Calculated properties

[r2SCAN+U] ZnW2O6 (Pmn21): formation energy per atom = -1.94 eV per atom
[r2SCAN+rVV10] Sn2InAgBa (I-4m2): formation energy per atom = -0.45 eV per atom